Calculated properties

rev-vdW-DF2//r2SCAN+rVV10 gives a full inhibitor layer of iodoethane (bound by EtI → C2H5* + I*) on amorphous HfO2 with 6.7 OH per 100 Å² of surface (1.19 nm² periodic slab, molecular surface concentration 1.7 nm⁻²) (remark: r2SCAN+rVV10 missed its lab check on layers' densities and losses; one patch of a glass that a learned potential made) a total reaction energy of the layer divided by its number of molecules of -1.08 eV and a re-adsorption reaction energy of the least strongly bound molecule of -1.00 eV.